At the PET-MAD-S 1.6 (machine-learned potential) level, Ga6PAs2Sb3 (space group P1, triclinic) shows an atomic volume of 25.3 Å3/atom.